Calculated properties

- ordered Si3.5Ge1.5C2 (R3, rhombohedral): HLE17 calculated largest eigenvalue gap in the neighborhood of the Fermi level 1.330 eV, calculated HOMO-LUMO energy gap ΔE_HL 1.330 eV
- SrAg3Ga2 (C2/m), (110) surface, 8.2 Å film: mTASK near-Fermi-level density of states (DOS, window half-width ≈ 0.2 eV) 0.469 states/eV per atom
- SrPb3Ba2B2N6 (I4mm, tetragonal): r2SCAN meta-GGA (remark: doubtful: the cell and its end members may not have kept one structure) ΔE_mix vs. P4/mmm Sr2BaBN3 and P4/mmm Pb2BaBN3 -37.73 meV atom⁻¹
- Al4CN2S (I-42m, tetragonal): HSE12s calculated band gap E_g 1.85 eV
- YbIr, (110)-cut slab, thickness ≈ 12 Å, Ag substituted for the outermost Ir: HSE06 hybrid DFT work function φ 3.22 eV
- FeCo2Pt (I-4m2, tetragonal): PBEsol+DMFT maximum long-time d-shell magnetic moment in the paramagnetic phase 2.399 μ_B, instantaneous d-shell moment (maximum over sites) 2.704 μ_B
- LaRhPdIn2 (P4/nmm, tetragonal): DFT (PBEsol) near-Fermi-level density of states (DOS, window half-width ≈ 0.2 eV) 0.648 states/eV per atom
- ZrPtSSe3 (Pm, monoclinic), isolated sheet, 3L: HSE06+D3 (remark: doubtful) VBM depth below vacuum 5.46 eV
- cassiterite (tin(IV) oxide), phosphorus at the oxygen position, 12.5% P doping: r2SCAN+D3(BJ)-ATM total spin magnetic moment of the cell 1 μ_B, max. atomic spin moment m_s 0.557 μ_B
- SnSTe (C2, monoclinic), neutral hydrogen interstitial defect, 24 atoms/cell: MS-PBEl near-Fermi-level density of states (DOS, window half-width ≈ 0.4 eV) 0.230 states/eV per atom
- TaIrGe (F-43m): DFT (PBEsol) elastic modulus C44 101.2 GPa, Poisson's ratio from the Hill-averaged bulk and shear moduli 0.332, v_L (polycrystal) 4.820 km s⁻¹, transverse acoustic velocity v_T in polycrystalline form 2.415 km s⁻¹, Debye temperature derived from elastic moduli 309.7 K
- ordered Sr0.5Ca0.5TiN2 (P4mm, tetragonal), neutral titanium-site vacancy (site 1 of 2), 32-atom supercell, referenced to the pure elements: HSE06 hybrid DFT (remark: doubtful: it includes the strain energy of another functional's geometry) formation energy E_f 12.19 eV